Computed values

At the HSE06 level, SrCa2Br2F4 in I4/mmm shows a calculated bandgap energy of 6.02 eV.
According to r²SCAN, Li₄Mo₃S₅ in P1̄, no. 2 has a calculated bandgap energy of 1.71 eV.
According to G0W0 with spin-orbit coupling, cubic perovskite CsCaH₃ has a calculated bandgap energy of 5.83 eV.
At the r2SCANh level, Mg₁₁InSe₄S₈ in P1, no. 1 shows a calculated bandgap energy of 1.63 eV.
At the HSE06 level, Mo2Re3O2N8H5 in P3m1 shows a calculated bandgap energy of 0.00 eV.
At the HSE06 level, zinc-blende MnS shows a calculated bandgap energy of 3.31 eV.
At the DD-RSH-CAM with spin-orbit coupling level, In₈Ga₃N₁₁ in P2₁, no. 4 shows a calculated bandgap energy of 1.20 eV.
According to HSE06, CuMgBeAlS4 in Pc has a calculated bandgap energy of 4.12 eV.
At the HSE06 level, EuAg₇Cd₄InSn₃Te₁₂S₄ in P1, no. 1 shows a calculated bandgap energy of 0.59 eV.
According to r2SCANh, Heusler Ru₂HfSn has a calculated bandgap energy of 0.34 eV.
At the DD-RSH-CAM with spin-orbit coupling level, Th₂Ta₂O₉ in C222₁, no. 20 shows a calculated bandgap energy of 5.77 eV.
According to HSE06, Sr6Te2O13 in P1 has a calculated bandgap energy of 4.26 eV.
At the HSE06 level, CsLaTa₂O₇ in Pmc2₁, no. 26 shows a calculated bandgap energy of 4.15 eV.
According to HSE06, CdAl₂SnN₄ in Pc, no. 7 has a calculated bandgap energy of 2.61 eV.
At the HSE06 level, SrLaAlTiO₆ in R3, no. 146 shows a calculated bandgap energy of 4.62 eV.
At the HSE06 level, Cs2NdTbTe4 in Pmma (remark: 4f levels left out) shows a calculated bandgap energy of 1.97 eV.